First-principles data

Calculations on gaseous Ru(C4H6)(CO) (name: (butadiene)(carbonyl)ruthenium) with ωB97X-D3(BJ) yield a zero-point energy of 2.642 eV.
Calculations on gaseous Pt(CO)2⁻ (doublet, anion of: dicarbonylplatinum) with ωB97X-D3(BJ) yield a zero-point energy of 0.410 eV, a lowest harmonic wavenumber of 53 cm-1 and a highest harmonic wavenumber of 2012 cm-1.
Calculations on gaseous HfCl4(thf) (name: tetrachloro(tetrahydrofuran)hafnium) with ωB97X-D3(BJ) yield a zero-point energy of 3.408 eV.
With ωB97X-D3(BJ), we obtain for gaseous SbH2(NMe2)⁻ (doublet, anion of: (dimethylamido)dihydridoantimony) (remark: the ion is at best metastable) a zero-point energy of 2.498 eV.
With ωB97X-D3(BJ), we obtain for gaseous HfF4(AsH3) (name: (arsine)tetrafluorohafnium) a zero-point energy of 0.887 eV.
With ωB97X-D3(BJ), we obtain for gaseous Ti(OEt)3⁺ (singlet, cation of: triethoxotitanium) a zero-point energy of 5.803 eV.
With ωB97X-D3(BJ), we obtain for gaseous Te(SiH3)2 (name: bis(silyl)tellurium) a zero-point energy of 1.389 eV.
Calculations on gaseous TaCl3 (name: tantalum trichloride) with ωB97X-D3(BJ) (remark: a ground state's spin is unsure) yield a zero-point energy of 0.088 eV.